DFT results

According to r²SCAN, SrAg(SO4)2 in P-1 has an electron mass 8° off the a-axis of 7.8 mₑ and an electron effective mass m_e* at 10° from the (001) normal of 43 mₑ.

At the r²SCAN+rVV10 level, TiCu2Se3 in P2_1/m, no. 11 shows an electron effective mass along [010] of 0.32 mₑ, a m_e* at 3° from c of 2.1 mₑ and an electron effective mass at 3° from the normal to the bc plane of 5.3 mₑ.

At the r²SCAN level, RaPbB2O6 in R-3, no. 148 shows a m_e* (∥ ab) of 0.63 mₑ and an electron effective mass m_e* along the c direction of 2.2 mₑ.

At the r²SCAN level, CdIrRbH6 in P312, no. 149 shows a m_e* (∥ ab) of 1.2 mₑ and an electron effective mass m_e* along the c direction of 0.94 mₑ.

At the r²SCAN+U level, NiZnLiF6 in P4_2nm, no. 102 shows a m_e* (∥ ab) of 2.1 mₑ and an electron effective mass m_e* along the c direction of 18 mₑ.

According to r²SCAN, Ga4BaSb2O12 in I4/m, no. 87 has a m_e* (∥ ab) of 0.35 mₑ and an electron effective mass m_e* along the c direction of 0.29 mₑ.

At the r²SCAN level, In2CdGeN4 in I-42m, no. 121 shows a m_e* (∥ ab) of 0.084 mₑ and an electron effective mass m_e* along the c direction of 0.067 mₑ.

According to r²SCAN, Ga5P3Te2S in Pmm2, no. 25 has an electron effective mass along [010] of 0.16 mₑ, an electron effective mass m_e* along the c direction of 0.22 mₑ and a m_e*[100] of 0.32 mₑ.